Computed values

crystal  space group  system  functional  remark  result
trigonal ordered In0.5Ga0.5Se0.5Te0.5  P3m1  -  DD-r2SCANH+SOC  -  calculated energy band gap 1.00 eV
tetragonal Ir4Ga3Ge (iridium gallium germanide)  P4/mmm  at the lattice parameters of Co4Ga3Ge  HSE06  -  density of electronic states g(E) within roughly 0.2 eV on either side of the Fermi level 0.416 states/eV per atom
rhombohedral ordered SnS0.125Se0.375Te0.5  R-3m  -  r2SCAN+rVV10+SOC  doubtful: it includes the strain energy of another functional's geometry  formation energy per atom -0.35 eV/atom
tetragonal Cu-Zn compound CuZn3  I4/mmm  -  r²SCAN  -  density of electronic states g(E) within roughly 0.2 eV on either side of the Fermi level 0.220 states/eV per atom; average electron speed at the Fermi level 11.69 10⁵ m/s; directionally averaged bare plasma frequency 9.051 eV; Drude ħω_p (ab-plane component) 9.195 eV; ħω_p,c 8.757 eV; ρ0λ averaged over transport directions 8.789 10⁻¹⁶ Ω m²
IrC2  Immm  -  r²SCAN  -  volumetric mass density 11.88 g/cm³; average nearest-neighbour interatomic distance 1.579 Å; cell length a 2.758 Å; length of lattice vector b 4.426 Å; unit cell dimension c 4.954 Å; average nearest-neighbor distance at the 7-coordinate C site 2.303 Å
Zr4InO2Se  P-6m2  -  SevenNet-0 (machine-learned potential)  -  elastic tensor component C44 62.36 GPa; Poisson's ratio from the Hill-averaged bulk and shear moduli 0.362; polycrystalline longitudinal sound velocity 5.892 km/s; shear sound speed (polycrystalline) 2.736 km/s; Debye temperature derived from elastic moduli 362.0 K
cubic Zr3MnO (zirconium manganese oxide)  Pm-3m  -  PBEsol+U  doubtful  atomic volume 17.4 A^3/atom
orthorhombic ordered Sc0.25In0.5Al0.25N  Cmmm  under uniaxial strain of -2% in the [001] direction  r²SCAN  -  calculated energy band gap 1.55 eV
tetragonal ordered NaIn0.5Ga0.5S2  I-4  -  MS-PBEl  -  formation energy per atom -0.93 eV/atom
trigonal ordered Hf0.5Zr0.5S0.75Se1.25  P3m1  -  rVV10  -  compression modulus 37 GPa
cubic Ti-V-Ir compound TiV2Ir  F-43m  -  WC  -  density of electronic states g(E) within roughly 0.2 eV on either side of the Fermi level 0.745 states/eV per atom; average electron speed at the Fermi level 3.700 10⁵ m/s
rhombohedral Ba2SrMn2O8 (barium strontium manganese oxide)  R-3m  -  r²SCAN  -  cell length a 5.668 Å; unit cell dimension c 21.12 Å; volumetric mass density 5.088 g/cm³; average nearest-neighbour interatomic distance 1.886 Å; mean Mn–neighbor distance (4 nearest neighbors) 1.686 Å